Crystal, Space group, Functional, Result, measured
orthorhombic gallium(II) chloride, Pnna, HSE06 hybrid DFT, calculated least direct gap 5.31 eV; density 2.54 g/cm³; energy above competing phases 14 meV/atom, "density = 2.74 g/cm³ (orthorhombic, 298 K)"
monoclinic CdZn2S3, Cc, r2SCANh, calculated least direct gap 2.83 eV; calculated band gap with spin-orbit coupling 2.81 eV; density 4.41 g/cm³; energy above competing phases 11 meV/atom, -